{"compound": "TaCoTe2", "space_group": "P3m1, trigonal", "system": "at a temperature of 600 K", "method": "r2SCAN+rVV10", "median speed (heat carriers along the best direction) [km/s]": 1.9, "median lifetime (heat carriers along the best direction) [ps]": 14}
{"compound": "AlCa3Sb3", "space_group": "Pnma, orthorhombic", "system": "at a temperature of 300 K", "method": "r2SCAN+rVV10", "median speed (heat carriers along the worst direction) [km/s]": 1.7, "median lifetime (heat carriers along the worst direction) [ps]": 15}
{"compound": "AgAsS", "space_group": "Pnma, orthorhombic", "system": "at a temperature of 300 K", "method": "DFT-r2SCAN", "median speed (heat carriers along the best direction) [km/s]": 1.7, "median lifetime (heat carriers along the best direction) [ps]": 3.5}
{"compound": "ScTlS2", "space_group": "P63/mmc, hexagonal", "system": "at a temperature of 300 K", "method": "DFT-r2SCAN", "median speed (heat carriers along the best direction) [km/s]": 2.0, "median lifetime (heat carriers along the best direction) [ps]": 1.7}
{"compound": "digallium pentatelluride", "space_group": "Cmc21, orthorhombic", "system": "at a temperature of 600 K", "method": "r2SCAN+rVV10", "median speed (heat carriers along the worst direction) [km/s]": 0.93, "median lifetime (heat carriers along the worst direction) [ps]": 22}
{"compound": "caesium uranate", "space_group": "I4/mmm, tetragonal", "system": "at a temperature of 600 K", "method": "DFT-r2SCAN", "median speed (heat carriers along the worst direction) [km/s]": 1.7, "median lifetime (heat carriers along the worst direction) [ps]": 3.0}
{"compound": "Mn4NiO8", "space_group": "C2/m, monoclinic", "system": "at a temperature of 600 K", "method": "r2SCAN+U", "median speed (heat carriers along the worst direction) [km/s]": 2.4, "median lifetime (heat carriers along the worst direction) [ps]": 7.6}
{"compound": "AgNiS2O8", "space_group": "P-1, triclinic", "system": "at a temperature of 300 K", "method": "r2SCAN+U", "median speed (heat carriers along the best direction) [km/s]": 1.6, "median lifetime (heat carriers along the best direction) [ps]": 2.0}
{"compound": "copper(II) titanate", "space_group": "P-1, triclinic", "system": "at a temperature of 600 K", "method": "DFT-r2SCAN", "median speed (heat carriers along the worst direction) [km/s]": 1.9, "median lifetime (heat carriers along the worst direction) [ps]": 3.3}
{"compound": "calcium dihydrogen pyrophosphate", "space_group": "C2/c, monoclinic", "system": "at a temperature of 300 K", "method": "DFT-r2SCAN", "median speed (heat carriers along the worst direction) [km/s]": 2.0, "median lifetime (heat carriers along the worst direction) [ps]": 9.0}
{"compound": "PtNa2TeO6", "space_group": "P-31c, trigonal", "system": "at a temperature of 300 K", "method": "DFT-r2SCAN", "median speed (heat carriers along the best direction) [km/s]": 2.4, "median lifetime (heat carriers along the best direction) [ps]": 10}
{"compound": "V3As2O9", "space_group": "P4bm, tetragonal", "system": "at a temperature of 300 K", "method": "r2SCAN+U+rVV10", "median speed (heat carriers along the best direction) [km/s]": 3.2, "median lifetime (heat carriers along the best direction) [ps]": 17}
{"compound": "CaIrB2O6", "space_group": "R-3, rhombohedral", "system": "at a temperature of 300 K", "method": "DFT-r2SCAN", "median speed (heat carriers along the best direction) [km/s]": 2.7, "median lifetime (heat carriers along the best direction) [ps]": 11}
{"compound": "AuCsPSeS2", "space_group": "C2/m, monoclinic", "system": "at a temperature of 300 K", "method": "r2SCAN+rVV10", "median speed (heat carriers along the worst direction) [km/s]": 1.0, "median lifetime (heat carriers along the worst direction) [ps]": 11}
{"compound": "KMnBi", "space_group": "P4/nmm", "system": "at 300 K", "method": "r2SCAN+rVV10", "median speed (heat carriers along the worst direction) [km/s]": 1.1, "median lifetime (heat carriers along the worst direction) [ps]": 62}
{"compound": "neodymium oxycyanamide", "space_group": "P-3m1, trigonal", "system": "at a temperature of 300 K", "method": "DFT-r2SCAN", "median speed (heat carriers along the worst direction) [km/s]": 2.4, "median lifetime (heat carriers along the worst direction) [ps]": 16}